KLiO (space group F-43m)
functional: GW (G0W0@PBEsol)
calculated lowest direct band-gap energy E_dir: 4.057 eV

CoCuAl (space group Imma), pressurized to 12 GPa
functional: GGA-PBE
calculated energy gap: 0.00 eV

CO2 (space group P4_2/mnm)
functional: r²SCAN
crystallographic density Dx: 2.649 g/cm3
average nearest-neighbor distance ⟨dNN⟩: 1.458 angstrom
lattice parameter c: 2.135 angstrom
d_min(C–any atom): 1.458 angstrom
lab value: CO2 (solid, Pa-3): density 1.53 g/cm³

wurtzite CdSe (space group P6_3mc), pressurized to 2 GPa
functional: r²SCAN
crystallographic density Dx: 5.679 g/cm3
average nearest-neighbor distance ⟨dNN⟩: 2.628 angstrom
mean distance between the cadmium site and the 4 closest atoms: 2.629 angstrom
lab value: CdSe (cadmoselite, wurtzite type, P63mc) at ambient pressure: density 5.66 g/cm³ (X-ray density)

LaH2 (space group Fm-3m), on the lattice of LuH2
functional: PET-OMat-S (machine-learned potential)
remark: without LO-TO splitting
highest Γ-point phonon frequency: 1349 1/cm

VAsCl, nanosheet, constrained to the VAsBr lattice
functional: GGA-PBEsol
mean density of states in a window of roughly ±0.2 eV centred on EF: 1.051 states/eV per atom
spin polarisation near the Fermi level: 99.32 %
largest single-site spin moment (m_max): 0.969 μ_B

TaBiS5 (space group Pm)
functional: GGA-PBE
crystallographic density Dx: 4.292 g/cm3
average nearest-neighbor distance ⟨dNN⟩: 2.313 angstrom
a-axis lattice constant: 6.667 angstrom
lattice constant b: 3.688 angstrom
lattice parameter c: 8.770 angstrom
conventional unit-cell parameter β: 99.17 degrees

GeSSe, nanosheet, +0.8% in-plane biaxial strain
functional: GGA-PBEsol
shortest S–X distance (X in the first shell): 2.443 angstrom
maximum distance from S to its first-shell neighbors: 2.443 angstrom

Ir4SiGe (space group P-6m2)
functional: RPBE
mean density of states in a window of roughly ±0.2 eV centred on EF: 0.517 states/eV per atom

TaMoGeSi3 (space group Amm2), -1.5% (001) biaxial strain
functional: GGA-PBEsol
mean density of states in a window of roughly ±0.2 eV centred on EF: 0.269 states/eV per atom
E_strain: 8.969 meV/atom
average in-plane stress (σxx + σyy)/2 (tensile > 0): -6.749 GPa

Ti2Nb3VN6 (space group P3m1)
functional: rev-vdW-DF2
remark: doubtful: it includes the strain energy of another functional's geometry
heat of formation: -1.44 eV/atom

monoclinic Cu2SnS3, -1.6% [010] uniaxial strain
functional: MACE-MPA-0 (machine-learned potential)
E_strain: 1.052 meV/atom
uniaxial normal stress (compression negative): -1.024 GPa

fluorite-type CoSi2 (space group Fm-3m)
functional: optB86b-vdW
remark: without LO-TO splitting
highest Γ-point phonon frequency: 335 1/cm

MgInAlO4 (space group R3m), +1% [1-100] uniaxial strain
functional: SevenNet-0 (machine-learned potential)
atomic volume: 11.6 A^3/atom

CdPTe3 (space group C2/m), -2.25% uniaxial strain along [100], other dimensions held
functional: PBE+D3(BJ)
calculated energy gap: 0.22 eV

ScInGa2O6 (space group P-3m1)
functional: LDA
atomic volume: 11.1 A^3/atom

Pb2SnSeTe2 (space group Cm), -0.75% (100) biaxial strain
functional: r²SCAN
calculated energy gap: 0.59 eV

Ru2PtNi (space group P2/m), at 12 GPa
functional: GGA-PBEsol
calculated energy gap: 0.00 eV

WS3 (space group P6/mmm)
functional: optB88-vdW
heat of formation: -0.24 eV/atom

La4Y2O9 (space group C2/m)
functional: r²SCAN
mh* (harmonic average over directions): 1.988 m0

Si3Ge2Sn (space group P3m1), +2.25% [1-100] uniaxial strain
functional: GGA-PBE
remark: doubtful: the gap is so narrow that the bands may be crossed or inverted
calculated lowest direct band-gap energy E_dir: 0.048 eV

Sr3ZrHf2O9 (space group P4/mmm)
functional: r²SCAN
atomic volume: 14.0 A^3/atom

cubic antiperovskite Na3OCl, -1% (001) biaxial strain
functional: LDA
lowest ω_opt(Γ) (< 0 if imaginary): 74.07 1/cm
mean electronic dielectric constant ε∞: 2.971
n_avg (long-wavelength limit, mean over directions): 1.724
refractive index difference ne − no: 0.003

HgZn (space group P-6m2)
functional: GGA-PBEsol
atomic volume: 19.0 A^3/atom

Sc2AlN3 (space group Immm), (001)-plane biaxial strain: +1%, cell clamped out of plane
functional: optB88-vdW
calculated energy gap: 0.59 eV

Ti3SiSe8 (space group C2/m), -0.8% (100) biaxial strain
functional: PET-OMat-S (machine-learned potential)
atomic volume: 21.6 A^3/atom

MnFeNi6 (space group P4/mmm)
functional: LDA
magnetic moment per atom: 1.17 μ_B/atom

WMoS2Se2 (space group P3m1), +2% uniaxial strain along [11-20]
functional: PBE+D3(BJ)
a-axis lattice constant: 3.220 angstrom
lattice parameter c: 24.78 angstrom
crystallographic density Dx: 7.402 g/cm3
average nearest-neighbor distance ⟨dNN⟩: 2.454 angstrom
shortest Mo–X distance (X in the first shell): 2.400 angstrom
maximum distance from Mo to its first-shell neighbors: 2.533 angstrom

Fe2Co2PtNi (space group Amm2), +2.4% (010) biaxial strain
functional: PET-OMat-S (machine-learned potential)
atomic volume: 12.2 A^3/atom

Fe9Pt2Ni (space group P4/mmm)
functional: GGA-PBE
remark: doubtful
mean density of states in a window of roughly ±0.4 eV centred on EF: 0.939 states/eV per atom

Fe6PtGa (space group P4/mmm)
functional: GGA-PBE
mean density of states in a window of roughly ±0.2 eV centred on EF: 0.868 states/eV per atom
spin polarisation near the Fermi level: -42.35 %
largest single-site spin moment (m_max): 2.561 μ_B

Pt2GeSi (space group Pmma)
functional: PET-OMat-S (machine-learned potential)
atomic volume: 15.8 A^3/atom